Computed values

[rev-vdW-DF2] ZrTa2Hf3 (P4/mmm): atomic volume = 21 Å3/atom